Zr3Te (P4/mmm), (110) surface, 7.8 Å film by SevenNet-0 (machine-learned potential) → specific surface energy 0.9 J/m²
hexagonal Gd₂O₃, Na incorporated on the Gd sublattice (Na_Gd), doped with 25% sodium by DD-r²SCANH (remark: doubtful: the k-mesh, or the interpolation on it, may be too coarse) → theoretical energy gap between occupied and unoccupied states 0.379 eV